{"compound": "Mg3BiN", "space_group": "Pm-3m", "system": "gap: own, wavelength: 365, period: 100, width: 30, height: 150", "method": "r²SCAN, with independent particles", "365 nm refractive index (RI) of the film": 4.08, "film k at 365 nm": 2.36}
{"compound": "ZnMn3O7", "space_group": "R-3, no. 148", "system": "gap: G0W0, wavelength: 365, period: 100, width: 30, height: 150", "method": "r²SCAN with the gap of VASP's G0W0 from r²SCAN, with independent particles", "365 nm refractive index (RI) of the film": 3.04, "film k at 365 nm": 0.10}